Compound  Symmetry  Method  Remark  Result
AuAlGeSe4  I-4, tetragonal  r2SCAN  without LO-TO splitting  highest Γ-point phonon frequency 358 1/cm
AuIn  Pnma  PBEsol+D3(BJ)  -  density of states within about 0.2 eV of the Fermi energy 0.279 states/eV per atom
Mo4S6TeSe  P1, triclinic  r2SCAN+D3(BJ)  -  V/N 19.2 Å^3/atom
ZnInAsSe  R3m, rhombohedral  SevenNet-0 (machine-learned potential)  -  elastic stiffness c44 15.61 GPa; isotropic Poisson ratio (VRH) 0.324; v_L (polycrystal) 3.696 km/s; transverse wave speed c_T in a polycrystalline solid 1.887 km/s; Debye temperature from elastic constants 210.0 K